| Formula | Space group | Method | Result |
|---|---|---|---|
| Ba2NbMoN5 | Cmc21 | DFT-r2SCAN | Mo quadrupolar coupling constant C_Q (absolute value) 4.79 MHz; highest Mo NQR frequency 1.37 MHz |
| C5H3NOS | P21/c | r²SCAN+rVV10 | N quadrupolar coupling constant C_Q (absolute value) 3.23 MHz; highest N NQR frequency 2.79 MHz; main component V_zz of the EFG tensor at S 17.3 ×10²¹ V/m²; η_Q(S) 0.58; S quadrupolar coupling constant C_Q (absolute value) 29.0 MHz; highest S NQR frequency 15.3 MHz |
| Zn3MnO4 | I-42m | r²SCAN+U | O quadrupolar coupling constant C_Q (absolute value) 1.46 MHz; highest O NQR frequency 0.436 MHz |
| MoO2Te | P-1 | r²SCAN+U | O quadrupolar coupling constant C_Q (absolute value) 2.14 MHz; highest O NQR frequency 0.638 MHz; main component V_zz of the EFG tensor at Te 95.3 ×10²¹ V/m²; η_Q(Te) 0.59 |
| RbCeAlS4 | P21/m | r²SCAN+rVV10 | Al quadrupolar coupling constant C_Q (absolute value) 4.49 MHz; highest Al NQR frequency 1.25 MHz |
| MgV2I6 | C2/m | r²SCAN+U+rVV10 | V quadrupolar coupling constant C_Q (absolute value) 0.353 MHz; highest V NQR frequency 0.076 MHz |
| TcICl3 | Cc | r²SCAN+rVV10 | I quadrupolar coupling constant C_Q (absolute value) 844 MHz; highest I NQR frequency 248 MHz |
| Ti2NbZnN | P4/mmm | DFT-r2SCAN | Nb quadrupolar coupling constant C_Q (absolute value) 96.9 MHz; highest Nb NQR frequency 16.1 MHz; main component V_zz of the EFG tensor at Zn 1.52 ×10²¹ V/m²; η_Q(Zn) 0.00; Zn quadrupolar coupling constant C_Q (absolute value) 4.50 MHz; highest Zn NQR frequency 1.35 MHz |
| CuAl2CrTi2S8 | Cm | DFT-r2SCAN | Cr quadrupolar coupling constant C_Q (absolute value) 4.58 MHz; highest Cr NQR frequency 2.30 MHz; main component V_zz of the EFG tensor at Ti 2.47 ×10²¹ V/m²; η_Q(Ti) 0.60; Ti quadrupolar coupling constant C_Q (absolute value) 14.8 MHz; highest Ti NQR frequency 3.04 MHz |
| KTlTaBr6 | P-31c | r²SCAN+rVV10 | Br quadrupolar coupling constant C_Q (absolute value) 142 MHz; highest Br NQR frequency 75.4 MHz |
| Zr4PdGa | P4/mcc | DFT-r2SCAN | Pd quadrupolar coupling constant C_Q (absolute value) 91.9 MHz; highest Pd NQR frequency 27.6 MHz; main component V_zz of the EFG tensor at Ga 7.03 ×10²¹ V/m²; η_Q(Ga) 0.00; Ga quadrupolar coupling constant C_Q (absolute value) 29.1 MHz; highest Ga NQR frequency 14.5 MHz |
| MgNiCu4Zn2 | P4/mmm | DFT-r2SCAN | Ni quadrupolar coupling constant C_Q (absolute value) 6.26 MHz; highest Ni NQR frequency 3.13 MHz; main component V_zz of the EFG tensor at Cu -2.08 ×10²¹ V/m²; η_Q(Cu) 0.02; Cu quadrupolar coupling constant C_Q (absolute value) 11.1 MHz; highest Cu NQR frequency 5.53 MHz |